First-principles data

When an NbOI2-type monolayer of TaOFCl (F above, Cl below) (relaxed from a polar start) is calculated with r2SCAN (remark: not checked against measurements; it has no polar well), the periodicity along the metal-oxygen chain axis is 3.824 Å, the lattice constant along the halogen-bridged axis is 6.304 Å, the thickness d (outermost atomic plane to outermost atomic plane) is 3.53 Å, the metal–metal dimerization (long minus short M–M distance across the halogen bridges) is 0.710 Å and the electrostatic potential step ΔV (upper minus lower vacuum) is -1.063 V.